Calculated properties

The (001) surface plane of Cr-Au-Ag compound CrAu8Ag2 (space group #2) (7.6 Å film) was studied in HISS (remark: not the ground state), where its theoretical energy band gap equals 0.0 eV.

Within PBEsol, the (100) surface plane of barium nickel zinc arsenide BaNiZnAs2 (space group #119) (6.1 Å film) is found to have a WF of 3.8 eV.

The (010) surface plane of niobium iron phosphide NbFeP (space group #62) (3.6 Å film) was studied in PBEsol, where its surface energy γ equals 2.9 J/m2.

Within PBEsol, a B atom occupying a Si lattice site (site 2 of 3) in Si7CGe6 (space group #146) (1 in 14) is found to have a substitution energy of 1.1 eV.